Simulation summary

r2SCAN meta-GGA gives B on Ge's site in rutile GeO2 [P42/mnm] (remark: this charge state isn't settled) a local magnetic moment on the B atom in charge state +2, within its PAW sphere of -0.01 μB.
r2SCAN meta-GGA gives a B substitutional on O in HfZrO4 (HZO) [P-1, #2] (ordered alloy, Wyckoff position 2i with 1 Hf, 2 Zr and 1 O neighbors at an average distance of 2.20 Å) a local magnetic moment on the B atom in charge state 0, within its PAW sphere of 0.25 μB.